First-principles data

With r2SCAN+rVV10, we obtain for a surface Si atom (bonded to 3 Ge, and to Cl of the adsorbate; 0.6 Å below the adsorbate-free surface's top heavy atom) beside intact adsorbed TaCl5 on adsorbate-free (100) surface of Si₀.₅Ge₀.₅ with p(2×2)-ordered tilted dimers (coverage = 0.82/nm2) (remark: one random arrangement of the alloy; partly dissociated, with a bond stretched by over 18%) a shortest Si-Ge bond distance of 2.40 Å, a longest Si–Ge bond length of 2.42 Å and a Si–Cl bond length to the adsorbate of 2.19 Å.